First-principles data

r²SCAN+SOC + Boltzmann transport with a constant mean free path run on La3Rh4Ge4 in Immm, r2SCAN structure, axes a < b < c (remark: not checked against measurements) finished: orbital contribution to the transverse MR ratio (3-axis avg., B·λ = 100 T·nm) = 2.1 %, orbital contribution to the transverse MR ratio (3-axis avg., B·λ = 1000 T·nm) = 62 %, longitudinal orbital magnetoresistance Δρ/ρ at Bℓ = 100 T nm, averaged over three axes = 0.44 %, longitudinal orbital magnetoresistance Δρ/ρ at Bℓ = 1000 T nm, averaged over three axes = 9.6 %